Computed values

HSE06 predicts that Al2In3As2Sb3 [Cm, #8] (+2% (001) biaxial strain, out-of-plane dimension fixed) has a mean nearest-neighbour distance of 2.642 angstrom, a min. As–1NN distance of 2.520 angstrom and a first-shell As bond distance (max.) of 2.704 angstrom.

r2SCAN gives CoB2PbO6 [R-3, #148] (in the CoB2SnO6 lattice) (remark: doubtful: the cells may be in different spin or electronic states, so their differences needn't come from the stated change) a mean nearest-neighbour distance of 1.518 angstrom and an average of the 6 shortest interatomic distances from the Pb site of 2.344 angstrom.

PBEsol gives Cd4Sn4Se7Te [Pmm2] (on the lattice of Cd4Zn4Se7Te) a mean nearest-neighbour distance of 2.634 angstrom and an average of the 4 shortest interatomic distances from the Sn site of 2.773 angstrom.

r2SCAN+rVV10 gives Sn2MoS4Se2 [C2/m, #12] (+2% (001) biaxial strain, out-of-plane dimension fixed) a mean nearest-neighbour distance of 2.552 angstrom, a min. Se–1NN distance of 2.619 angstrom and a first-shell Se bond distance (max.) of 2.699 angstrom.

r2SCAN gives MgZnSiAl2 [I4mm, #107] (under uniaxial strain of +3% in the [110] direction, other dimensions fixed) a mean nearest-neighbour distance of 2.559 angstrom, a min. Mg–1NN distance of 3.020 angstrom and a first-shell Mg bond distance (max.) of 3.538 angstrom.

PBEsol predicts that Pt3Cr [P63/mmc, #194] (moments aligned ↑↑↓↓) has a mean nearest-neighbour distance of 2.707 angstrom.

rVV10 predicts that AlInTeSe2 [Cm, #8] (in the InAlTeS2 lattice) has a mean nearest-neighbour distance of 2.502 angstrom and a mean radius of the first coordination shell around the selenium site of 2.403 angstrom.

PBEsol gives PrSCl [P4/nmm, #129] (shear strain of +1.2% between the [110] and [001] directions) a mean nearest-neighbour distance of 2.815 angstrom, a min. Cl–1NN distance of 2.883 angstrom and a first-shell Cl bond distance (max.) of 2.947 angstrom.

HSE06 predicts that magnesium methanide [Fm-3m, #225] (-2.25% (001) biaxial strain, out-of-plane dimension fixed) has a mean nearest-neighbour distance of 2.308 angstrom, a min. C–1NN distance of 2.308 angstrom and a first-shell C bond distance (max.) of 2.308 angstrom.

r2SCAN gives Ni2AlRu6Nb3 [Immm, #71] (in the Nb3Ru6Ti2Al lattice) a mean nearest-neighbour distance of 2.659 angstrom and an average of the 8 shortest interatomic distances from the Ni site of 2.705 angstrom.

r2SCAN gives NiMo8 [I4/mmm, #139] (in the V8Ni lattice) a mean nearest-neighbour distance of 2.528 angstrom and a mean radius of the first coordination shell around the molybdenum site of 2.674 angstrom.

HSE06 gives PbGeS2O8 [R-3m, #166] (in the BaGeS2O8 lattice) a mean nearest-neighbour distance of 1.658 angstrom and an average of the 14 shortest interatomic distances from the Pb site of 3.032 angstrom.

HSE06 predicts that ZnPb3S4 [Pmn21, #31] (in the Pb3SnS4 lattice) has a mean nearest-neighbour distance of 2.608 angstrom and an average of the 6 shortest interatomic distances from the Zn site of 2.873 angstrom.

HSE06 predicts that calcium fluorotitanate [Fm-3m, #225] (+2% (001) biaxial strain, out-of-plane dimension fixed) has a mean nearest-neighbour distance of 1.925 angstrom, a min. F–1NN distance of 1.871 angstrom and a first-shell F bond distance (max.) of 1.880 angstrom.

r2SCAN gives W2GeSn3 [Cm, #8] (shear strain of +4.5% between the [010] and [001] directions) a mean nearest-neighbour distance of 2.751 angstrom, a min. Ge–1NN distance of 2.680 angstrom and a first-shell Ge bond distance (max.) of 3.040 angstrom.

r2SCAN gives CdPd2 [P63/mmc, #194] a mean nearest-neighbour distance of 2.677 angstrom, a lattice constant a of 4.583 angstrom, a c-axis lattice parameter of 5.478 angstrom and an average of the 11 shortest interatomic distances from the Cd site of 2.845 angstrom.

r2SCAN gives LaSeO [Cmce, #64] (in the LaSO lattice) a mean nearest-neighbour distance of 2.363 angstrom and a mean radius of the first coordination shell around the selenium site of 2.359 angstrom.

PBEsol predicts that Co4Ag [I4/m, #87] (in the IrCo4 lattice) has a mean nearest-neighbour distance of 2.392 angstrom and an average of the 12 shortest interatomic distances from the Ag site of 2.523 angstrom.

PBEsol predicts that Pt5CoFe [R3m, #160] (under uniaxial strain of +1.5% in the [0001] direction, other dimensions fixed) has a mean nearest-neighbour distance of 2.631 angstrom, a min. Co–1NN distance of 2.595 angstrom and a first-shell Co bond distance (max.) of 2.714 angstrom.

HSE06 predicts that rhombohedral double perovskite TaBiBa2O6 (shear strain of +2.4% between the [1-100] and [0001] directions) has a mean nearest-neighbour distance of 2.168 angstrom, a min. Ba–1NN distance of 2.697 angstrom and a first-shell Ba bond distance (max.) of 2.805 angstrom.

r2SCAN+D3(BJ) predicts that Bi4S3Te3 [Cm, #8] (+3% (0001) biaxial strain, out-of-plane dimension fixed) has a mean nearest-neighbour distance of 2.990 angstrom, a min. Te–1NN distance of 3.043 angstrom and a first-shell Te bond distance (max.) of 3.052 angstrom.

HSE06+D3 predicts that Ag4SeF2 [I4/mmm, #139] (in the Ag4SF2 lattice) has a mean nearest-neighbour distance of 2.200 angstrom and an average of the 6 shortest interatomic distances from the Se site of 2.419 angstrom.

PBEsol predicts that AlCu2Rh2Ti3 [Pmm2, #25] (in the Ti3Co2Cu2Al lattice) has a mean nearest-neighbour distance of 2.463 angstrom and an average of the 14 shortest interatomic distances from the Rh site of 2.738 angstrom.

r2SCAN gives Ba4O2TeSe [Amm2, #38] (in the Sr4O2TeSe lattice) a mean nearest-neighbour distance of 2.652 angstrom and an average of the 2 shortest interatomic distances from the Ba site of 2.460 angstrom.

PBEsol gives BiAuSrSe3 [P21/m, #11] (in the BaAuBiSe3 lattice) a mean nearest-neighbour distance of 2.827 angstrom and an average of the 10 shortest interatomic distances from the Sr site of 3.441 angstrom.

r2SCAN predicts that Ga2Cu6Ca [P4/mmm, #123] (in the CaCu6Si2 lattice) has a mean nearest-neighbour distance of 2.480 angstrom and an average of the 6 shortest interatomic distances from the Ga site of 2.439 angstrom.

r2SCAN+rVV10 predicts that SnGeO3 [R-3] (+2% uniaxial strain along [11-20], other dimensions held) has a mean nearest-neighbour distance of 1.942 angstrom, a min. O–1NN distance of 1.891 angstrom and a first-shell O bond distance (max.) of 1.909 angstrom.

PBEsol gives Yb2PdPtSb2 [P-4m2] (remark: doubtful) a mean nearest-neighbour distance of 2.818 angstrom.

r2SCAN gives MoV11 [Immm, #71] (under uniaxial strain of +1.5% in the [010] direction, other dimensions fixed) a mean nearest-neighbour distance of 2.574 angstrom, a min. V–1NN distance of 2.550 angstrom and a first-shell V bond distance (max.) of 3.051 angstrom.

r2SCAN predicts that V2Zr2B3 [C2/m, #12] (+2% (010) biaxial strain, out-of-plane dimension fixed) has a mean nearest-neighbour distance of 2.208 angstrom, a min. V–1NN distance of 2.124 angstrom and a first-shell V bond distance (max.) of 2.143 angstrom.

r2SCAN gives Cd4CaSr5 [P4/mmm, #123] (+2% (001) biaxial strain, out-of-plane dimension fixed) a mean nearest-neighbour distance of 3.584 angstrom, a min. Ca–1NN distance of 4.134 angstrom and a first-shell Ca bond distance (max.) of 4.204 angstrom.

r2SCAN predicts that Bi2Lu2Cs2S [I4/mmm, #139] (under uniaxial strain of +2.4% in the [100] direction, other dimensions fixed) has a mean nearest-neighbour distance of 3.078 angstrom, a min. S–1NN distance of 2.590 angstrom and a first-shell S bond distance (max.) of 2.652 angstrom.